Simulation summary

compound  case  functional  remark  result
amorphous Si3N4 with 4.3 NH2 and 4.3 NH per nm²  reaction N-H* + HfI4 → N-HfI3* + HI, 1.16 nm² cell  r2SCAN+rVV10  not checked against measurements; its edge-sharing tetrahedra may be unusually reactive; one patch of a glass that a learned potential made; other bonds change too; the slab has a lower form  reaction energy (from the separated reactants to the separated products) -1.03 eV
amorphous InGaZnO4 of low density (5.24 g/cm³)  In atom (bonded to 6 O; 3.38 Å from the defect) at interstitial H (charge -1; as H on metal; nearest metals Ga at 1.6 Å, In at 2.0 Å, Ga at 2.9 Å, Ga at 3.1 Å and Ga at 3.1 Å)  r2SCAN  not checked against measurements; a learned potential made the glass; usually not the lowest form at this charge; without the cell's charged background, about 0.2 eV higher per unit of positive charge; with the core hole its sign may differ  initial-state In 1s binding-energy shift (relative to its element's mean in the defect-free film) 0.08 eV; initial-state In 1s binding-energy shift (relative to the same atom without the defect) -0.09 eV
initially bare Ge(100), with buckled dimers (p(2×2)), after adsorbing 4.7 F per nm²  removal of one surface atom as GeF(g), 1.28 nm² cell  RPBE//r2SCAN+rVV10  not checked against measurements; an upper bound  removal energy (at the easiest site found, with any ligands taken from the surface) 3.21 eV
MoF6 adsorbed on the clean p(2×2) Si0.5Ge0.5(100) surface with buckled dimers  coverage 0.82 per nm², intact  r2SCAN+rVV10  partly dissociated, with a bond stretched by over 18%; the gap nearly closes, so it's sensitive to the cell and method; one random arrangement of the alloy  shortest bond from adsorbate F to surface Ge 1.84 Å; shortest bond from adsorbate F to surface Si 1.68 Å; largest change in Mo-F bond length on adsorption 0.464 Å